Crystal, Case, Theory, Remark, Ferroelectric displacement of the metal ions along armchair at s = 0.82 Å [Å], Ferroelectric displacement of the metal ions along armchair at s = 0.92 Å [Å], Ferroelectric displacement of the metal ions along armchair at s = 1.05 Å [Å]
single-layer SnS-type Pb2STe with upper Pb/S and lower Pb/Te atoms, "uniform polarization reversal at fixed lattice, s is the path length over all atoms", r2SCAN+rVV10, not checked against measurements, -0.19, -0.25, -0.28